{"formula": "Co substituting for Al at the Σ5 (310)[001] symmetric tilt grain boundary in θ-CuAl2", "case": "solute coverage of 1.1 nm⁻²", "xc": "PBEsol", "remark": "not checked against measurements; may include another fault beside the boundary", "segregation energy from the same sort of site in bulk CuAl2 (negative if bound) (most stable site) [eV]": -1.08}
{"formula": "Pt atom dissolved interstitially in amorphous W50Si20N30", "case": "relaxed from the largest voids, site-averaged", "xc": "r2SCAN", "remark": "a learned potential made the glass", "Bader charge of Pt (at the easiest hop's saddle) [e]": -1.23, "Bader volume of Pt (at the easiest hop's saddle) [Å³]": 20.6, "magnetic moment of Pt (at the easiest hop's saddle) [μB]": 0, "distance from Pt to its nearest atom (at the easiest hop's saddle) [Å]": 2.24}
{"formula": "W adatom at a close-packed V(110) step", "xc": "PBEsol", "remark": "the same calculation in r2SCAN+rVV10 missed its lab check on barriers; the adatom is metastable, as it's lower once it enters or rearranges the surface", "hopping barrier on the upper terrace [eV]": 0.313, "hopping barrier along the step's foot [eV]": 0.325, "barrier for descending the step by a hop, from its upper edge [eV]": 1.941, "Ehrlich-Schwoebel barrier by a hop (descent saddle less terrace saddle) [eV]": 1.487, "barrier for descending the step by exchange, from its upper edge [eV]": 0.122, "Ehrlich-Schwoebel barrier by exchange (descent saddle less terrace saddle) [eV]": -0.332}
{"formula": "amorphous InGaZnO_x (In/Ga/Zn molar ratio 1/1/4)", "case": "Zn atom (with a share of the trapped electrons; neighbours O at 2.03, 2.03 and 2.10 Å; nearest metal Ga at 2.49 Å; 1.74 Å from the defect) at an O vacancy holding one H (charge -1; as H on metal; the missing O was bonded to 1 Ga and 2 Zn; nearest metals Ga at 1.6 Å, Zn at 1.7 Å, Zn at 2.3 Å, Zn at 3.1 Å and Zn at 3.2 Å)", "xc": "LAK on r²SCAN geometries", "remark": "such values missed their lab check; a learned potential made the glass; metals trap two of the electrons, and in HSE06 such forms are almost never as stable as charge +1; the sign means little, as η is near 1", "quadrupole coupling C_Q of ⁶⁷Zn [MHz]": -17.9, "field-gradient asymmetry η": 0.93}
{"formula": "heterobilayer of SnSSe over PtSe2, stacked AbC BaC, with atomic planes Se, Sn, S from the bottom up in the upper layer", "case": "stacking sequence read from the bottom up, capital letters denote anions, lattice-matched by strain", "xc": "rev-vdW-DF2 with spin-orbit coupling", "remark": "not checked against measurements", "valence band maximum relative to the vacuum above (at 0.31 of the way from Γ to K) [eV]": -5.988, "share of the valence band maximum on layer 1 from the bottom [%]": 84, "share of the valence band maximum on layer 2 from the bottom [%]": 16, "conduction band minimum relative to the vacuum above (at M) [eV]": -5.604, "share of the conduction band minimum on layer 1 from the bottom [%]": 8, "share of the conduction band minimum on layer 2 from the bottom [%]": 92}
{"formula": "hydroxylated (010) surface of β-Ga2O3 with OH densities of 5.8 nm⁻² (terminal) and 5.8 nm⁻² (bridging)", "case": "N atom (in C9H17N2Zr; bonded to 2 C and Zr) of the adsorbed product of the step O-H* + ZrCp(NMe2)3 → O-Zr(C5H5)(NMe2)2* + HNMe2, surface coverage 0.73 nm⁻²", "xc": "HSE06 ΔSCF on r²SCAN+rVV10 geometries", "remark": "its lab check passed, but had no case like this; the product may have lower forms", "core-level N 1s binding energy (from the vacuum level of the adsorbate-free surface, calibrated to one measured line) [eV]": 402.48}
{"formula": "4H-SiC(000-1) terminated by one H per top-layer C atom, after adsorption of 3.1 HF nm⁻²", "case": "0.98 nm² supercell", "xc": "r²SCAN+rVV10", "remark": "a rebuilt layer, which a real surface needn't reach; from a provisional projection; on the hexagonally stacked one of this polytype's two terraces", "mean F-Si ICOHP (added F bonded to 1 Si) [eV]": -8.91, "mean F-Si bond order ICOBI (added F bonded to 1 Si)": 0.68}
{"formula": "Ni(111) (clean surface)", "case": "ordered monolayer of the phosphonic acid C12H11O3P (R-PO(OH)2 → RPO3H* + ½ H2, R = biphenyl-4-yl), molecular coverage 3.21 nm⁻², 1 per periodic cell", "xc": "r²SCAN+rVV10 on rev-vdW-DF2 geometries", "remark": "not checked against measurements; uncertain by about 0.2 μB", "change in the ferromagnetic slab's spin moment on coating [μB per molecule]": 0.1}
{"formula": "aluminum nitride", "case": "scandium–beryllium complex (ScAl–BeAl), charge -1, atom: Sc with 5 N at 2.01 to 2.82 Å, part of the defect", "xc": "PBEsol ΔSCF on r²SCAN geometries", "remark": "such values missed their lab check, which had only other elements", "core-level Sc 2p binding-energy shift (relative to Sc on Al's site at charge 0) [eV]": -0.58}
{"formula": "grain-boundary diffusion of Ru along the Σ11 (113)[1-10] symmetric tilt boundary of fcc Cu", "xc": "RPBE", "remark": "the same calculation in r2SCAN missed its lab check", "segregation energy from its most stable site in bulk Cu (negative if bound) [eV]": 0.04}
{"formula": "the gas-phase protolysis MoO2I2 + HN(CH3)2 → MoO2(N(CH3)2)I + HI", "xc": "transition-state theory with Eckart tunneling on PBE0-D3(BJ)//ωB97X-D3(BJ)", "remark": "the same calculation in ωB97M-V missed its lab check on rates", "log10 of the rate constant in cm³ molecule⁻¹ s⁻¹ (100 °C, high-pressure limit)": -17.4, "log10 of the rate constant in cm³ molecule⁻¹ s⁻¹ (200 °C, high-pressure limit)": -16.7, "log10 of the rate constant in cm³ molecule⁻¹ s⁻¹ (300 °C, high-pressure limit)": -16.3, "log10 of the rate constant in cm³ molecule⁻¹ s⁻¹ (400 °C, high-pressure limit)": -16.0}
{"formula": "reaction Zr(CH3)Cp2* → Zr(CH3)(Cp)* + (Cp)* on Al-terminated D023-ZrAl3(110)", "xc": "RPBE//rev-vdW-DF2", "remark": "the barrier may be far too high, as the path may not begin at the reactant's lowest pose", "activation barrier from the adsorbed reactant [eV]": 0.98}